Calculated properties

Zn2SnSiN4 (I-4) | TM | electron effective mass: 0.19 m0
KCuInGaTe4 (I-4) | HISS+SOC (remark: doubtful: it relaxed to a cell whose proportions differ from the given one's by over 8%) | electron effective mass: 0.13 m0
NaCdP (F-43m) | DFT-r2SCAN | electron effective mass: 0.05 m0
HgZn4STe4 (I-4) | LDA+U | electron effective mass: 0.09 m0